First-principles data

Q: What does DFT-HSE06 give for Sn₃SrSe₄ [Cmmm]?
A: The theoretical direct band gap is 0.204 eV.

Task: estimate the DFT (LDA) result for Li₂RbF₃ [I4/mmm].
Answer: theoretical electronic band gap 7.53 eV